When a (010)-oriented surface of orthorhombic ordered Zr0.5Ti0.5Si (Pmc21) (d_slab = 10.3 Å) is calculated with PBEsol, the E_surf is 2.53 J m⁻².
When the (11-20) surface of PdSe (P63/mmc) (3.8 Å film) is calculated with BLYP (remark: doubtful: it includes the strain energy of another functional's geometry), the E_surf is 0.14 J m⁻².
When a (11-20)-oriented surface of trigonal MgSiN2 (P3m1) (d_slab = 9.3 Å) is calculated with PBE, the E_surf is 0.79 J m⁻².
Experimentally, W (Im-3m) has a mean surface energy of 2.9 J/m². When the (110) surface of W (Im-3m) (4.5 Å film) is calculated with PET-OMat-S (machine-learned potential), the E_surf is 3.01 J m⁻².